First-principles data

At the LDA level, P42/nmc tetragonal HfO2 containing 6.25% titanium on the metal sites (film constrained in plane to the (111) net of the polar phase, biaxially strained by 0%, own lowest-energy orientation, alloy modeled by one Hf30Ti2O64 SQS) (remark: not checked against measurements; the tetragonal cell is distorted, and is tetragonal only on average) shows an average ion-clamped dielectric constant ε_∞ of 5.27.

According to r2SCAN, Pca2_1 Hf0.5Zr0.5O2:(Al,Y) with 3.12% Al and 3.12% Y on the cation sublattice and 1.56% charge-compensating V_O on the O sublattice (relaxed lattice parameters and positions (zero stress), one Hf15Zr15AlYO63 SQS, no configurational averaging) (remark: not checked against measurements) has an average ion-clamped dielectric constant ε_∞ of 4.76.

At the PBEsol level, polar orthorhombic (Pca21) HfO2 with Co on 3.12% of the cation sites and compensating vacancies on 1.56% of the O sites (stress-free, one quasi-random Hf31CoO63 cell) (remark: not checked against measurements) shows an average ion-clamped dielectric constant ε_∞ of 5.15.

According to LDA, polar orthorhombic (Pca21) ZrO2 with Sc on 3.12% of the cation sites and F on 1.56% of the anion sites (stress-free, one quasi-random Zr31ScO63F cell) (remark: not checked against measurements) has an average ion-clamped dielectric constant ε_∞ of 5.45.